Task: estimate the r2SCAN + T-matrix and Boltzmann transport result for a Mo substitutional on Si in 4H-SiC [P6₃mc] (4H polytype, quasi-cubic silicon site, q = +1, 1 unpaired spin, without phonon-carrier scattering, defect density 1e20 cm⁻³) (remark: this method missed its lab check on dopants that give free carriers; the defect's scattering is probably a little low; leaves out scattering by the defect's spin or reorientation; rough, as its electronic state depends on the k-points).
Answer: 300 K lattice thermal conductivity k⊥c 167 W/m·K and c-axis lattice thermal conductivity κL at 300 K 146 W/m·K